{"formula": "a-MoO3 surface (4.1 OH nm⁻²) representing the native oxide of molybdenum", "case": "reaction RuCp2 → Ru(C5H5)* + C5H5* (RuCp2 = bis(cyclopentadienyl)ruthenium), 1.46 nm² cell, gas at 10 Pa", "xc": "transition-state theory on r2SCAN+rVV10", "remark": "this method missed its lab check on sticking probabilities; a higher saddle may lie on the way; a lower path may exist; a structure isn't fully relaxed; an electron probably moves on adsorption; one patch of a glass that a learned potential made; the adsorbed molecule is an ion; the path was followed in a higher electronic state; the saddle covers only part of the step; with estimated vibrations", "log10 A (s⁻¹), reaction from the adsorbed state, 250 °C": 11.7, "decadic logarithm of the rate coefficient in s⁻¹ for reaction out of the adsorbed state at 250 °C": -16.2}
{"formula": "clean Cu(111)", "case": "reaction Hf(MeCp)2Me2 → Hf(MeCp)2Me* + Me* (Hf(MeCp)2Me2 = dimethylbis(methylcyclopentadienyl)hafnium) at a full inhibitor layer of butanethiol (bound by BuSH → C4H9S* + ½ H2; 6.1 per nm²), less one molecule per cell,, 1.48 nm² cell", "xc": "optB88-vdW//r2SCAN+rVV10", "remark": "not checked against measurements; a product has no bond to the surface, and might desorb; a surface atom is drawn up, over an unknown barrier; the inhibitors move aside, over an unknown barrier", "ΔE, separated reactants → adsorbed products [eV]": 1.14}
{"formula": "amorphous Si3N4 with 4.3 NH2 and 4.3 NH per nm², carrying the product of Ru(PhEt)(Et-chd) → Ru(PhEt)* + Et-chd", "case": "reaction Ru(PhEt)* + H2 → Ru(PhEt)(H2) (which leaves the surface, with the co-reactant's H-H bond parted), 1.16 nm² cell", "xc": "r2SCAN+rVV10", "remark": "not checked against measurements; its edge-sharing tetrahedra may be unusually reactive; one patch of a glass that a learned potential made; the precursor's own reaction is doubtful; the reference surface relaxed to a lower form; the slab has a lower form; the surface rearranged as it relaxed", "ΔE, separated reactants → adsorbed products [eV]": -0.39}
{"formula": "a-SiO2 (4.1 OH/nm²)", "case": "HfCl4 adsorbed on a full inhibitor layer of benzoic acid (bound by PhCOOH + OH* → C7H5O2* + H2O; 3.4 per nm²), 1.45 nm² cell, gas at 10 Pa", "xc": "transition-state theory on ωB97M-V//r2SCAN+rVV10", "remark": "not checked against measurements; one patch of a glass that a learned potential made; the slab has a lower form; with estimated vibrations", "log10 θ_mol,eq (fractional, non-reactive) at 250 °C": -3.0}
{"formula": "clean (001) surface of C54-type TiSi2", "case": "MoO2Cl2 adsorbed on a full inhibitor layer of butylphosphonic acid (bound by BuPO3H2 → PC4H10O3* + H*; 3.8 per nm²), less one molecule per cell,, 1.57 nm² cell", "xc": "transition-state theory on optB88-vdW//r2SCAN+rVV10", "remark": "not checked against measurements; the slab has a lower form; with estimated vibrations", "k_B T² d ln k_des/dT for molecular desorption at 400 °C [eV]": 1.45, "base-10 logarithm of the rate constant for desorption of the intact molecule in s⁻¹ at 250 °C": 3.9, "base-10 logarithm of the rate constant for desorption of the intact molecule in s⁻¹ at 400 °C": 7.1, "base-10 logarithm of the rate constant for desorption of the intact molecule in s⁻¹ at 550 °C": 9.0}
{"formula": "a-Ta2O5 with 4.7 OH nm⁻², bearing O-Ru(C5H5)* from O-H* + RuCp2 → O-Ru(C5H5)* + CpH", "case": "reaction Ru(C5H5)* + H2 → RuH* + CpH, 1.27 nm² cell", "xc": "r2SCAN+rVV10", "remark": "not checked against measurements; from a constrained structure, not a true saddle; one patch of a glass that a learned potential made; the reference surface relaxed to a lower form; the slab has a lower form", "E_TS relative to the separated reactants [eV]": 0.27}
{"formula": "clean W(110)", "case": "inhibitor layer of 1,2-ethanedithiol (bound by ethanedithiol → C2H5S2* + ½ H2), 1.48 nm² cell", "xc": "r2SCAN+rVV10", "remark": "this method missed its lab check on layers' densities and losses; a denser layer of further products may form", "number of molecules per unit area at saturation (until sites run out or further molecules gain over 2.0 eV less than the first) [molecules per nm²]": 3.4}
{"formula": "hydroxylated rutile SnO2(110) carrying 4.7 terminal OH per nm² and 4.7 bridging OH per nm²", "case": "MoOCl4 adsorbed, 1.29 nm² cell", "xc": "optB88-vdW//r2SCAN+rVV10", "remark": "not checked against measurements; a lower, reacted state exists; includes a surface proton's move; sensitive to the slab's thickness", "adsorption energy for molecular (undissociated) adsorption, negative if favorable [eV]": -1.13}